DFT results

LiFe6Ge5 (space group R-3m) by DFT (r2SCAN) => shear modulus G 73 GPa, Young's modulus 180 GPa
Nb4FeP (space group P4/mcc) by DFT-PBEsol => shear modulus G 95 GPa, Young's modulus 248 GPa
K2ZnTe2 (space group P-4m2) by r2SCAN+rVV10 => shear modulus G 15 GPa, Young's modulus 37 GPa
Na5ReO6 (space group C2/m) by DFT (r2SCAN) => shear modulus G 45 GPa, Young's modulus 110 GPa
cotunnite-type SrH2 (space group Pnma) by r2SCAN+rVV10 => shear modulus G 27 GPa, Young's modulus 67 GPa
LaRh3PtB (space group P6/mmm) by DFT (r2SCAN) => shear modulus G 67.9 GPa, Young's modulus 182 GPa
Fe9Ga (space group P4/mmm) by DFT (r2SCAN) => shear modulus G 61 GPa, Young's modulus 163 GPa
AlSb2S4Br (space group C2/m) by r2SCAN+rVV10 => shear modulus G 22 GPa, Young's modulus 55 GPa
SrInAl (space group Pnma) by DFT (r2SCAN) => shear modulus G 31 GPa, Young's modulus 75 GPa
Mg3BN3 (space group P6_3/mmc) by DFT (r2SCAN) => shear modulus G 35.1 GPa, Young's modulus 94.8 GPa
Ti5In4Al (space group P4/mmm) by DFT-PBEsol => shear modulus G 61 GPa, Young's modulus 155 GPa
Au2I3Br (space group P-1) by r2SCAN+rVV10 => shear modulus G 5 GPa, Young's modulus 13 GPa
LaBO3 (space group Pnma) by DFT (r2SCAN) => shear modulus G 52 GPa, Young's modulus 135 GPa
Cs2V4O9 (space group I-42d) by DFT (r2SCAN) => shear modulus G 20 GPa, Young's modulus 51 GPa
In2Se2S (space group I4_1md) by DFT (r2SCAN) => shear modulus G 9 GPa, Young's modulus 24 GPa
KPt2S3 (space group R-3m) by DFT (r2SCAN) => shear modulus G 17 GPa, Young's modulus 45 GPa
CsB6 (space group Pm-3m) by DFT (r2SCAN) => shear modulus G 110 GPa, Young's modulus 259 GPa
ScTiCo2 (space group Fm-3m) by DFT (r2SCAN) => shear modulus G 78 GPa, Young's modulus 194 GPa
SnGeO4 (space group P-42_1m) by DFT (r2SCAN) => shear modulus G 118 GPa, Young's modulus 301 GPa
Y2PdSn (space group P21/m) by r2SCAN+rVV10 => shear modulus G 38 GPa, Young's modulus 98 GPa
As2TeSe2 (space group Pmn2_1) by DFT (r2SCAN) => shear modulus G 6 GPa, Young's modulus 16 GPa
NaNbS2 (space group P6_3/mmc) by DFT (r2SCAN) => shear modulus G 55 GPa, Young's modulus 134 GPa
LuBi(BO3)2 (space group R-3) by DFT (r2SCAN) => shear modulus G 58 GPa, Young's modulus 153 GPa
stannite Cu2HgSiTe4 (space group I-42m) by r2SCAN+rVV10 => shear modulus G 24 GPa, Young's modulus 63 GPa